Calculated properties

## AgCu2GaSc4 (R-3m, rhombohedral), (10-10) surface, 5.4 Å thick film
HSE06 results
computed band gap E_g: 0.00 eV

## ZrWGe (Pnma), neutral He interstitial, 24-atom cell
HSE03 results
density of electronic states g(E) within roughly 0.4 eV on either side of the Fermi level: 0.354 states/eV per atom

## CeGe2Rh2 (I4/mmm, tetragonal), (100) surface, 4.1 Å thick film
LDA results
density of electronic states g(E) within roughly 0.2 eV on either side of the Fermi level: 2.085 states/eV per atom

## Mg3Y3CuSi2 (P-62m), (10-10) surface, 12.4 Å film
PET-OMAD-S (machine-learned potential) results
surface energy γ: 1.30 J/m^2